Calculated properties

* Pca2₁ Hf$_{0.5}$Zr$_{0.5}$O$_{2}$ with 6.25% Al on cation sites, compensated by vacancies on 1.56% of O sites, ε = +1% (biaxial), (111) film, Hf$_{15}$Zr$_{15}$Al$_{2}$O$_{63}$ SQS supercell, uniform P reversal along the tetragonal-mediated path: r2SCAN+rVV10 (remark: the tetragonal structure is distorted) mean anion displacement relative to the cations 0.446 Å, average dynamical charge per anion along the switching path -1.95 e
* polar orthorhombic (Pca21) ZrO$_{2}$ with Ce on 3.12% of the cation sites, unstressed, one Zr$_{31}$CeO$_{64}$ SQS, uniform polarization inversion, polar → tetragonal → reversed polar: r2SCAN+rVV10 mean anion displacement relative to the cations 0.567 Å, average dynamical charge per anion along the switching path -1.97 e
* Pca2₁ Hf$_{0.5}$Zr$_{0.5}$O$_{2}$ with 6.25% Sc on cation sites, compensated by vacancies on 1.56% of O sites, (001) epitaxial film, biaxial strain of -2%, alloy modelled by one Hf$_{15}$Zr$_{15}$Sc$_{2}$O$_{63}$ SQS, spatially uniform switching where the spacer layers turn polar and the polar layers turn into spacers: r2SCAN+rVV10 mean anion displacement relative to the cations 0.565 Å, average dynamical charge per anion along the switching path -2.04 e
* HfO$_{2}$:(Gd,Ta) in the polar Pca2₁ phase, on 6.25% and 6.25% of cation sites respectively, unstressed, a single quasi-random Hf$_{28}$Gd$_{2}$Ta$_{2}$O$_{64}$ supercell, uniform P reversal in which polar and spacer layers trade places: r2SCAN+rVV10 mean anion displacement relative to the cations 0.573 Å, average dynamical charge per anion along the switching path -1.95 e
* polar orthorhombic (Pca21) HfO$_{2}$ with Ti on 18.8% of the cation sites, unstressed, one Hf$_{26}$Ti$_{6}$O$_{64}$ SQS, uniform polarization inversion, polar → tetragonal → reversed polar: r2SCAN+rVV10 (remark: the tetragonal structure is distorted) mean anion displacement relative to the cations 0.550 Å, average dynamical charge per anion along the switching path -1.96 e
* Hf$_{0.5}$Zr$_{0.5}$O$_{2}$:(Al,Ta) in the polar Pca2₁ phase, on 12.5% and 12.5% of cation sites respectively, unstressed, a single quasi-random Hf$_{12}$Zr$_{12}$Al$_{4}$Ta$_{4}$O$_{64}$ supercell, uniform P reversal in which polar and spacer layers trade places: r2SCAN+rVV10 mean anion displacement relative to the cations 0.394 Å, average dynamical charge per anion along the switching path -1.92 e
* ZrO$_{2}$:(Y,Mo) in the polar Pca2₁ phase, on 12.5% and 6.25% of cation sites respectively, unstressed, one Zr$_{26}$Y$_{4}$Mo$_{2}$O$_{64}$ SQS, uniform polarization inversion, polar → tetragonal → reversed polar: r2SCAN+rVV10 mean anion displacement relative to the cations 0.498 Å, average dynamical charge per anion along the switching path -1.95 e
* wurtzite AlN with Lu on 16.7% of the cation sites, (0001) film at 0% biaxial strain, one quasi-random Al40Lu8N48 cell, uniform polarization reversal through the layered hexagonal structure: r2SCAN+rVV10 mean anion displacement relative to the cations 1.145 Å, average dynamical charge per anion along the switching path -2.99 e
* polar orthorhombic (Pca21) Hf0.5Zr0.5O2 with Sb on 6.25% of the cation sites and compensating vacancies on 1.56% of the O sites, stress-free, one quasi-random Hf15Zr15Sb2O63 cell, uniform polarization reversal with oxygen crossing the cation planes, through Pbcm: r2SCAN+rVV10 mean anion displacement relative to the cations 0.710 Å, average dynamical charge per anion along the switching path -2.09 e
* polar orthorhombic (Pca21) ZrO2 with Mo on 12.5% of the cation sites and compensating vacancies on 6.25% of the cation sites, stress-free, one quasi-random Zr26Mo4O64 cell, uniform polarization reversal through the tetragonal structure: r2SCAN+rVV10 (remark: the tetragonal structure is distorted) mean anion displacement relative to the cations 0.443 Å, average dynamical charge per anion along the switching path -1.98 e
* wurtzite Ga0.75Sc0.25N with La on 12.5% of the cation sites, stress-free, one quasi-random Ga30Sc12La6N48 cell, uniform polarization reversal through the layered hexagonal structure: r2SCAN+rVV10 mean anion displacement relative to the cations 1.173 Å, average dynamical charge per anion along the switching path -3.01 e
* polar orthorhombic ZrO$_{2}$ whose cation sites are 3.12% Gd and 3.12% Sc, with 1.56% of the O sites vacant to compensate, fully relaxed, one Zr$_{30}$GdScO$_{63}$ SQS, uniform shift-across (SA) switching path through Pbcm, O passing through the cation planes: r2SCAN+rVV10 mean anion displacement relative to the cations 0.713 Å, average dynamical charge per anion along the switching path -2.01 e